compound	case	method	remark	out-of-plane electric field in the film (negative if it opposes the polarization) [MV/cm]
short-circuited Re(0001)/wurtzite Ga0.67Sc0.33N(0001)/Re(0001) capacitor	thickness: 8 cation planes, alloy ordering: zigzag chains of the minority cation, electrodes: hcp Re strained to the film, domain state: single	r2SCAN+rVV10	not checked against measurements; an interface reacted	0.8
Rh(001)/P4mm-PbZr0.5Ti0.5O3(001)/Rh(001) junction in short circuit	17 cation planes, PbO-ended, ordered alloy, face-centred cubic Rh adopting the film's in-plane lattice, monodomain	LDA on r2SCAN+rVV10 geometries	not checked against measurements; the electrode is strained by up to 6.0%; an interface reacted	0.1